Calculated properties

According to r2SCAN, a (0001) slab of Al3ZnCu2RhNi (R3m, rhombohedral) (remark: on the first side of (0001), next to Cu and Zn) has a dissociative chemisorption energy of H2 with fragments on neighbouring sites at the r²SCAN level of -0.37 eV.
According to HSE06, HfThO4 (P2/c, monoclinic) has a theoretical Eg^dir of 6.47 eV.
According to the study of adsorption in BEEF-vdW (on RPBE's structures), a (111) slab of PtSi2 (Fm-3m, cubic) (slab: large) has a BEEF-vdW ensemble uncertainty in the H adsorption energy of 0.14 eV, a standard deviation σ_BEEF of the binding energy of adsorbed CO of 0.13 eV and a BEEF-vdW ensemble spread of the difference between the H* and CO* binding energies of 0.08 eV.
According to PBEsol, Be2Mo (Fd-3m, cubic) has a bulk modulus B0 of 209 GPa.
At the r2SCAN+U level, BeB2O4 (Cc, monoclinic) shows a V/N of 7.1 Å^3/atom.
According to r2SCAN, TaSr2Na3O6 (Fddd, orthorhombic) has a V/N of 13.7 Å^3/atom.
According to r2SCAN, Mo4KS8 (P-1, triclinic) has a total magnetic moment per atom of 0.00 μB/atom.
At the r2SCAN+rVV10 level, V2CrTe3 (P6_3/mcm, hexagonal) shows a V/N of 22.7 Å^3/atom.
At the r2SCAN level, Sn4B2O11 (P2/c, monoclinic) shows a theoretical VBM–CBM gap of 2.18 eV.
At the r2SCAN+U level, Mo15TiMg8O32 (C2/m, monoclinic) shows a bulk modulus B0 of 158 GPa.
At the r2SCAN level, Ag2Ir4Sc5Na (I4/mmm, tetragonal) shows an elongation of the crystal's equilibrium form of 1, an equilibrium crystal shape (ECS) flatness of 5.87, a fractional area of the dominant set of symmetry-equivalent faces on the Wulff polyhedron of 75 %, a Wulff-averaged surface energy of 0.55 J m-2, an energy of formation of a 5 nm nanocrystal of -0.661 eV per atom and a sphericity (Wulff construction) of 0.57.
At the HSE06 level, ZnCuLiTe2 (R3m, rhombohedral) shows a total magnetic moment per atom of 0.00 μB/atom.
According to RPA, on RPBE's structures, a (0001) slab of Ga2Ti3N2 (P-3m1, trigonal) (sites: 2) has a ΔE_ads of CO at the RPA level of 0.03 eV.
According to r2SCAN, RuBi3Ag20F32 (I-4, tetragonal) has a V/N of 13.8 Å^3/atom.
According to r2SCAN, Mo6YLiSe8 (P1, triclinic) has a total magnetic moment per atom of 0.00 μB/atom.
At the r2SCAN+U level, Mo8Al7MgO24 (P1, triclinic) shows a bulk modulus B0 of 129 GPa.
At the r2SCAN level, a (0001) slab of Cu2SiO3 (P6/mmm, hexagonal) shows a work function φ of 5.55 eV.
At the HSE06 level, SnBa3O (P6_3/mmc, hexagonal) shows a theoretical VBM–CBM gap of 0.51 eV.
According to r2SCAN, Cr2AlO6 (P4_2/mnm, tetragonal) has a modulus of rigidity (G) of 124 GPa and a Young's modulus of 316 GPa.
At the r2SCAN level, AlSc2N (P6_3/mmc, hexagonal) shows a theoretical density of 3.37 g cm⁻³, an energy relative to competing phases of 118 meV per atom, an atomisation energy per atom of 5.35 eV per atom and a D(EF) of 0.54 per eV per atom.
According to r2SCAN, the (10-1) surface of Ti3NiSi3 (C2/m) (no spin) has a surface formation energy of 2.21 J m-2.
According to PBE0, Ca16CeSi7O32 (Pm) has a V/N of 14.1 Å^3/atom.
According to r2SCAN, Pd10Mn9Ge8 (R3, rhombohedral) has an E_f of -0.40 eV per atom.
At the HSE06+D3 level, CaHg2Cd2O5HCl (P6_3mc, hexagonal) shows a theoretical VBM–CBM gap of 2.36 eV.